Simulation summary

Formula, Case, Method, Remark, Bond dissociation energy at 0 K [eV]
the gas-phase dissociation YCl3(PH3) → YCl3 + PH3, -, CCSD(T)//ωB97X-D3(BJ), not checked against measurements, 0.86
the gas-phase dissociation BiBr2 → BiBr + Br, -, r²SCAN-D4//ωB97X-D3(BJ), not checked against measurements, 2.36
SiClI2 → SiI2 + Cl (gas phase), -, ωB97M-V//ωB97X-D3(BJ), not checked against measurements, 2.87
C–OH bond cleavage in gas-phase C(OH), -, ωB97M-V//ωB97X-D3(BJ), not checked against measurements, 5.58
SiHF3 → SiHF2 + F (gas phase), -, CCSD(T)//ωB97X-D3(BJ), not checked against measurements, 7.06
loss of NiPr2 from SiCl2(NiPr2) to give SiCl2 in the gas phase, -, PBE0-D3(BJ)//ωB97X-D3(BJ), not checked against measurements, 2.25
gas-phase dissociation MoCl3(PMe3) → MoCl3 + PMe3, -, B2GP-PLYP-D3(BJ)//ωB97X-D3(BJ), not checked against measurements; a ground state's spin is unsure, 1.62
gas-phase dissociation AcOMe → CH3OCO + CH3, parent molecule: methyl acetate, CCSD(T)//ωB97X-D3(BJ), not checked against measurements, 4.01
gas-phase diatomic BaI dissociating to Ba + I, -, PBE0-D3(BJ)//ωB97X-D3(BJ), not checked against measurements; the neutral has a lower form, 3.41
RhBr2 → RhBr + Br (gas phase), -, r²SCAN-D4//ωB97X-D3(BJ), not checked against measurements, 2.95
the gas-phase dissociation SnCl2I → SnCl2 + I, -, ωB97M-V//ωB97X-D3(BJ), not checked against measurements, 0.69
gas-phase dissociation SbH2(OMe) → SbH(OMe) + H, -, ωB97M-V//ωB97X-D3(BJ), not checked against measurements, 2.73